LiPd2Ga (I4/mmm); r²SCAN, harmonic; lowest Γ-point optical phonon frequency (r2SCAN, negative if imaginary) 117 cm-1; highest q = 0 phonon frequency from the analytic part of the r2SCAN dynamical matrix 401 cm-1; lowest phonon frequency at cell-doubling wave vectors from r2SCAN (negative values denote imaginary modes) 72 cm-1; softest unstable phonon frequency calculated with the r2SCAN functional (negative, or 0 if there is none) 0 cm-1; maximum phonon energy ħω_max (r²SCAN) 405 cm-1; average phonon frequency (r2SCAN) 202 cm-1
Ca3Rh (C2/m); vdW-DF-cx; mean atomic volume 33 Å³/atom
BaTi2Ge2Te3 (Cmcm); r²SCAN; calculated density 5.88 g/cm3; energy relative to the most stable decomposition products 52 meV atom⁻¹; cohesive energy 4.20 eV/atom; total density of states (TDOS) at EF 0.24 per eV per atom
ordered CdSe1.5S0.5 (Cm); HSE06; calculated band gap 1.9 eV
ordered SnSe0.5S0.5 (Pmc21), temperature: 300; Boltzmann equation in PET-MAD, on a structure that the potential relaxed and DFT didn't; proportion of lattice thermal conductivity due to interband phonon tunnelling at 300 K (Boltzmann transport, machine-learned interatomic potential) 3.63 %; four-phonon scattering rate normalized to the total rate for heat-carrying phonons at 300 K (BTE with MLP force constants) 11.7 %; MLIP-BTE mean free path Λ50 at 50% thermal conductivity accumulation at 300 K 10.5 nm; κL along a at 300 K (MLIP, BTE) 3.55 W/m-K; lattice thermal conductivity along the b axis at 300 K from the Boltzmann transport equation with a machine-learning potential 1.48 W/m-K; c-axis lattice thermal conductivity at 300 K from the Boltzmann transport equation with a machine-learned potential 0.81 W/m-K
Ti2NbC3 (P-3m1), spin-orbit: if heavy; isotropic Eliashberg theory in r²SCAN; isotropic Eliashberg Tc (r2SCAN, SOC-corrected where applicable) 3.2 K
Cu3O4 (P4/mnc); r²SCAN+U; mean atomic volume 11 Å³/atom
LaCuZnP2 (P3m1), temperature: 900, bands: hse06, carriers: electrons, doping: 19; perturbation theory (r²SCAN); electronic dielectric constant supplied to AMSET 16.0
As2S3 (R3c); HSE06; calculated band gap 2.2 eV [expt.: As2S3 (phase not stated): band gap 2.44 eV]
PbThMo10Re2Se4S12 (P-1); HSE06; calculated min. direct gap 1.60 eV
ErHS (P-6m2), temperature: 300, grain: 20, mass of: S, mass: 79.0; Boltzmann equation in the hybrid HSE06, with S's mass set to 79; average lattice thermal conductivity at 300 K for a grain size of 20 nm (BTE, HSE06, atomic mass of one element changed) 6.61 W/m-K
Pd2Au3 (C2/m), spin-orbit: if heavy; the Boltzmann equation for a metal (on r²SCAN's electron-phonon coupling, with PBEsol's spin-orbit correction); phonon contribution to the electrical resistivity at 300 K at the r2SCAN level, with any spin-orbit coupling (SOC) correction included 2.90 micro-ohm cm; ρph(300 K) along the best-conducting direction (r2SCAN, SOC-corrected where applicable) 2.41 micro-ohm cm; ρ_max/ρ_min over directions (r2SCAN, SOC-corrected where applicable) 1.38; electron mean free path λ at 300 K (r2SCAN, with any SOC correction) 48.1 nm; r2SCAN Drude scattering time τ of electrons at 300 K, including any SOC correction 56.0 fs; r2SCAN resistivity of a square wire of width 8 nm at 300 K, including any spin-orbit correction 15.9 micro-ohm cm